According to HSE, Ag substituting for Mg (site 3 of 3) in Mg6ZnO7 in I4/mmm (8.33% Ag) has a calculated largest eigenvalue gap in the neighborhood of the Fermi level of 0.287 eV and a calculated energy gap between occupied and unoccupied states of 0.000 eV.

At the HISS+SOC level, a monoclinic Mg2TaN3(010) slab in C2/m, No. 12 (9.2 Å thick film) shows a calculated minimum direct band gap of 1.957 eV.

According to LDA, a monoclinic MnAu2Ag6(001) slab in C2/m, No. 12 (12.1 Å thick film) has a DOS within ~0.2 eV of EF of 0.395 states/eV per atom, a near-EF spin polarization of -22.15 % and a max. atomic spin moment ms of 3.985 μB.

According to rev-vdW-DF2, the neutral strontium vacancy in rhombohedral SrBi2ZrO6 in R3, No. 146 (40-atom cell, μi = μi(pure element)) (remark: doubtful: it includes the strain energy of another functional's geometry) has a formation enthalpy of 6.70 eV.

At the PBEsol+U level, boron on the germanium site in spinel nickel germanate (1 of 4 replaced) shows a calculated largest eigenvalue gap in the neighborhood of the Fermi level of 2.554 eV and a calculated energy gap between occupied and unoccupied states of 0.000 eV.

According to r²SCAN, orthorhombic Mg2Zn3Ga4 in Fmmm, No. 69 has a cell volume per atom of 17.1 Å^3/atom.

At the HSEsol level, Mn substituting for Pt in B20 PtAl in P213 (12.5% Mn) shows a DOS within ~0.4 eV of EF of 0.165 states/eV per atom, a near-EF spin polarization of -29.87 %, a total magnetization of the cell of 4.02 μB and a max. atomic spin moment ms of 4.161 μB.

At the GGA-PBEsol level, Sn substituting for Bi in NaMnBi in P4/nmm (1 in 8) shows a lattice parameter a of 4.355 Å, a cell length c of 7.653 Å, an average distance from the impurity site to the 4 nearest atoms of 2.708 Å and a change in average atomic volume of -1.154 %.

At the r²SCAN level, tetragonal Ta2Cu3 in I4/mmm, No. 139 shows a lattice parameter a of 2.768 Å and a cell length c of 18.49 Å.

At the HISS level, a sheet of triclinic H3CdSI3 in P1, No. 1 (thickness of 2 layers) shows a calculated band-gap energy of 3.43 eV.

At the EAM (force field) level, a monoclinic AgCu(001) slab in P2_1/m, No. 11 (12.0 Å thick film) shows a surface energy γ of 1.12 J m-2.

According to r²SCAN, tellurium on the phosphorus site in tetragonal Nb4CoP in P4/mcc, No. 124 (1 of 4 replaced) has a ΔE_sub of 3.18 eV.

At the HSE level, the neutral potassium vacancy in monoclinic K2Li2PbO4 in C2/m, No. 12 (27-atom cell, μi = μi(pure element)) (remark: doubtful: it includes the strain energy of another functional's geometry) shows a formation enthalpy of 3.53 eV.

According to r²SCAN, Rh substituting for Ir (site 1 of 2) in NbWIr3Co3 in Amm2 (1 in 12) has a ΔE_sub of 0.15 eV.

According to HSE06+D3(BJ), triclinic HfTa2Pt2S10 in P-1, No. 2 has a DOS within ~0.4 eV of EF of 0.217 states/eV per atom.

At the LAK level, a neutral Ge vacancy (site 2 of 2) in YGe2TaO8 in I-4 (24-atom cell, from the pure elements) (remark: doubtful: it includes the strain energy of another functional's geometry) shows a formation enthalpy of 10.80 eV.